Formula  Symmetry  Case  Theory  Remark  WF [eV]
(100) FeCo5Ni2 surface  I4/mmm  film thickness 6.9 Å  DFT-HSE06  doubtful: the cells may be in different spin or electronic states, so their differences needn't come from the stated change  4.21
(110) IrRh2Pt surface  P4/mmm  film thickness 5.7 Å  r2SCAN+SOC  -  5.28
(001) VMo4 surface  C2/m  film thickness 5.3 Å  r2SCAN+SOC  -  3.78
(11-20) La3P2S surface  P-3m1  film thickness 4.2 Å  DFT-r2SCAN  -  2.25
MgLa2Ga2  -  film with its surfaces parallel to the (100) planes, ~8 Å thick, indexed on the ordered crystal's axes, outermost Ga replaced by Si  DFT (LDA)  -  2.78
(10-10) Zr2Pd4ZnAl surface  P-3m1  film thickness 11.1 Å  DFT-PBEsol  -  3.91
Pt3Ag7  -  (110) film, about 9 Å thick ({111} on the underlying cubic axes), with Cu for the outermost Ag  DFT-r2SCAN  -  4.97
RuIr4  R-3m  (10-11) surface, 9.3 Å film  r2SCAN+SOC  -  5.25
(110) MgSc2Co surface  P4/mmm  film thickness 4.4 Å  HISS  doubtful  3.42
(110) Zr2RuZn surface  P4/mmm  film thickness 11.5 Å  DFT-r2SCAN  -  4.09
Nb2IrPd  -  film with its surfaces parallel to the (110) planes, thickness ~8 Å, Ti replacing the outermost Nb atoms  DFT-r2SCAN  -  4.14
(110) Mg4Ag5Zn surface  P4/mmm  film thickness 4.6 Å  DFT-HSE06  -  3.86